## Hf3ZrO [P-1], (2-11) surface
DFT (r2SCAN) results
surface energy: 2.15 J/m2

## SrW2O6 [C2/m], (021) surface
DFT (r2SCAN) results
surface energy: 0.96 J/m2

## Ag1 In1 Te3 Zn1 (010) surface [No. 8]
r2SCAN+rVV10 results
surface energy: 0.39 J/m2

## Li2ZnSnTe4 [I-42m], (101) surface
DFT (r2SCAN) results
surface energy: 0.33 J/m2

## Y3C5 [P4/mmm], (111) surface
DFT (r2SCAN) results
surface energy: 1.11 J/m2

## Ti3NbMn3 [P-6m2], (10-11) surface
DFT (r2SCAN) results
surface energy: 2.11 J/m2

## Al1 Mg2 Pd5 (001) surface [No. 55]
DFT (r2SCAN) results
surface energy: 1.57 J/m2

## BeGeAs2 [I-42d], (101) surface
r2SCAN+rVV10 results
surface energy: 1.12 J/m2

## Pt1 Sr1 Zn1 (100) surface [No. 62]
DFT (r2SCAN) results
surface energy: 0.87 J/m2

## La2 Se4 Sr1 (100) surface [No. 122]
r2SCAN+rVV10 results
surface energy: 0.79 J/m2

## MgSb4Se7 [P-3m1], (0001) surface
r2SCAN+rVV10 results
surface energy: 0.16 J/m2

## CsCl-type SrCd (210) surface
DFT (r2SCAN) results
surface energy: 0.67 J/m2